PBE+D4 predicts that the θ-aluminum(III) oxide(100) surface (5.8 Å film) has an ionization energy of 6.97 eV.
r2SCAN gives the rhombohedral perovskite cesium trichlorogermanate(11-20) surface (11.6 Å film) an ionization energy of 5.91 eV.
HSE03 gives the MgZnO2(010) surface (Cm, no. 8) (8.1 Å film) an ionization energy of 6.56 eV.
HSE06@PBE gives an isolated sheet of boron nitride (P-6m2, no. 187) (2 layers) (remark: doubtful) an ionization energy of 6.68 eV.
PBEsol+D3 predicts that a sheet of Al2SeS (R3m) (4 layers) (remark: doubtful) has an ionization energy of 5.53 eV.
PBEsol gives an isolated sheet of SnGeSSe3 (remark: doubtful) an ionization energy of 5.70 eV.
r²SCAN+rVV10 gives an isolated sheet of Ge2Sb4SeTe7 (Cm, no. 8) (2 layers) (remark: doubtful) an ionization energy of 5.15 eV.
PBEsol gives the hafnium titanate(001) surface (P2/c, no. 13) (10.1 Å film) an ionization energy of 6.04 eV.
HSE06 predicts that the 4H-carborundum(10-10) surface (P63mc, no. 186) (5.4 Å film, hydrogen-capped) has an ionization energy of 5.75 eV.
r2SCAN predicts that the ScZnInO4(11-20) surface (R3m, no. 160) (5.1 Å film) has an ionization energy of 5.59 eV.
PBE+D3(BJ) predicts that an isolated sheet of WMoTe4 (Cm, no. 8) (2 layers) (remark: doubtful) has an ionization energy of 4.70 eV.
PBE predicts that the (010) surface of SnGeSTe (Cm) (6.3 Å film) has an ionization energy of 4.66 eV.
PBEsol predicts that the SnSi(100) surface (Pmma, no. 51) (4.2 Å film, hydrogen-capped) has an ionization energy of 4.14 eV.
PBE+D3(BJ) gives a (001) film of SrH2 (about 14 Å thick, with Cl for the outermost H) an ionization energy of 5.72 eV.
PBE predicts that the Pb3C2Ge(11-20) surface (P3m1, no. 156) (4.0 Å film) has an ionization energy of 4.64 eV.
HSE06@PBE predicts that the Al2GeSiO7(010) surface (Cm, no. 8) (11.8 Å film) has an ionization energy of 8.50 eV.